First-principles data

With PBE+D3(BJ), we obtain for Bi_Se (next to 3 Nb) in NbScS2Se2 (space group P3m1) (substitution level 1/8) a length of lattice vector a of 3.488 Å, a unit-cell parameter c of 11.99 Å, an average distance from the impurity site to the 3 nearest atoms of 2.693 Å and a lattice volume change on a per-atom basis of 3.714 %.
Calculations on NiPdFe(010) surface (space group Imm2) (5.3 Å thick film) with DFT-PBEsol yield a work function of 4.63 eV.
Calculations on neutral V_Se (site 5 of 5) in Mo2Nb2Se5Te3 (space group Pm) (24-atom simulation cell, with respect to the elemental phases) with r2SCAN+rVV10 (remark: doubtful: it includes the strain energy of another functional's geometry) yield an energy of formation of 2.72 eV.
With DFT-PBE, we obtain for Al3Ga2InN6 (space group Cm) (remark: doubtful) a hole effective mass mh* harmonically averaged over directions of 0.651 mₑ.
Calculations on Ga_Hg (next to 3 Se and 1 Te) in Hg2SeTe (space group R3m) (substitution level 1/14) with DFT-PBEsol yield a length of lattice vector a of 4.465 Å, a unit-cell parameter c of 21.93 Å, an average distance from the impurity site to the 4 nearest atoms of 2.539 Å and a lattice volume change on a per-atom basis of -0.752 %.
Calculations on InGdN2(11-20) surface (space group R-3m) (3.5 Å thick film) with DFT-r2SCAN yield an E_vac − E_VBM of 3.66 eV.
Calculations on SnZrNa4Se6 (space group P1) with MACE-MPA-0 (machine-learned potential) yield a Hill shear modulus of 13.21 GPa, a VRH-averaged elastic modulus E of 32.78 GPa, a max. Γ phonon freq. (computed cell) of 221.9 1/cm, a Poisson's ratio from the Hill-averaged bulk and shear moduli of 0.241, a longitudinal wave velocity of the polycrystalline aggregate of 3.071 km s⁻¹ and a transverse acoustic velocity vT in polycrystalline form of 1.794 km s⁻¹.
With DFT-PBE, we obtain for Cr2NiTe4 (space group C2/m) a magnetization M of 0.76 μB/atom.
With PW91, we obtain for Au_Mg (14-fold site) in CdMg3Li4 (space group R-3m) (x_Au = 8.33%) a DOS within ~0.4 eV of EF of 0.356 states/eV per atom.
With r2SCAN+D3(BJ), we obtain for F_O (4-fold site) in Li2GeO3 (space group Cmc21) (substitution level 1/18) a total magnetization of the cell of 1 μ_B and a maximum site-projected spin moment of 0.137 μ_B.
With DFT-r2SCAN, we obtain for natrite (Na2CO3) a theoretical electronic band gap of 4.92 eV.
With HSE06@PBE, we obtain for a (11-20)-oriented slab of GaInN2 (approximately 8 Å thick, indexed in the unit cell of the ordered structure) a theoretical electronic band gap of 1.78 eV.
Calculations on Sn4Cu3Au(010) surface (space group C2/m) (10.5 Å thick film) with DFT-r2SCAN yield a work function of 4.43 eV.
Calculations on Ag_Fe in In2FeS4 (space group I41/amd) (substitution level 1/4) with PET-OMat-S (machine-learned potential) yield a ΔE_sub of -0.01 eV.
Calculations on Al4CuRu (space group P4/mmm) with DFT (LDA) yield a DOS within ~0.4 eV of EF of 0.364 states/eV per atom.
With DFT-HSE06, we obtain for AgLi4Cl5(100) surface (space group I4/mmm) (3.7 Å thick film) an E_vac − E_VBM of 7.39 eV.
With DFT-PBE, we obtain for a freestanding sheet of Bi3Sb3Se5S4 an E_vac − E_VBM of 5.69 eV.
Calculations on La2InGa11 (space group Cm) with DFT-PBEsol yield an average bond length from In to its 5 closest atoms of 2.856 Å and an average bond length from Ga to its 5 closest atoms of 2.658 Å.
With DFT-r2SCAN, we obtain for the (11-20) surface of PtSeTe (space group P3m1) (9.8 Å film) (remark: doubtful: it includes the strain energy of another functional's geometry) a specific surface energy of 0.86 J/m².
With HSE06@PBE, we obtain for a freestanding sheet of epsilon-InSe (space group P-6m2) (1 ML) an E_vac − E_VBM of 6.45 eV.
With DFT-PBEsol, we obtain for the (110) surface plane of diamond (C) (slab thickness 5.0 Å, H-passivated) a γ (relative to bulk and molecular H2) of -0.791 J/m².
With DFT-PBEsol, we obtain for hexagonal BiNa3(0001) surface (space group P63/mmc) (19.3 Å thick film) a specific surface energy of 0.27 J/m².
Calculations on Ta_Nb (site 2 of 2) in Nb2LiNaO6 (space group R3) (substitution level 1/8) with AM05 (remark: doubtful: it includes the strain energy of another functional's geometry) yield a ΔE_sub of -0.67 eV.
Calculations on KNO3-IV(010) surface (10.6 Å thick film) with PBEsol+D3 yield a theoretical smallest direct gap of 2.271 eV.
With DFT-PBEsol, we obtain for BeGeAs2(11-20) surface (space group P3m1) (9.5 Å thick film) a specific surface energy of 0.75 J/m².
Experimentally, Au (Fm-3m) has a mean surface energy of 1.35 J/m² (solid-vapor interface). Calculations on body-centered cubic Au(111) surface (13.1 Å thick film) with EAM (force field) yield a specific surface energy of 1.15 J/m².
With DFT-PBE, we obtain for trirutile Ta2MgO6(001) surface (9.2 Å thick film) an E_vac − E_VBM of 7.64 eV.
Calculations on Hf_Y in YKC4 (space group C2/m) (substitution level 1/6) with RPBE (remark: doubtful: it includes the strain energy of another functional's geometry) yield a ΔE_sub of 1.32 eV.
Experimentally, the (110) surface of GaAs (F-43m) has an electron affinity of 4.07 eV (single crystal, (110) face, photoelectric threshold minus gap). Calculations on zinc-blende GaAs(110) surface (8.0 Å thick film) with WC yield an electron affinity χ of 4.00 eV.
With DFT-PBEsol, we obtain for TiGeSb(100) surface (space group P4/nmm) (9.2 Å thick film) a specific surface energy of 1.48 J/m².
With DFT-r2SCAN, we obtain for BiLiSeTe(100) surface (space group Pmn21) (8.9 Å thick film) (remark: doubtful: it includes the strain energy of another functional's geometry) a specific surface energy of 0.15 J/m².
With MACE-MPA-0 (machine-learned potential), we obtain for PbSnMg4P4 (space group I-42m) a formation energy per atom of -0.28 eV/atom.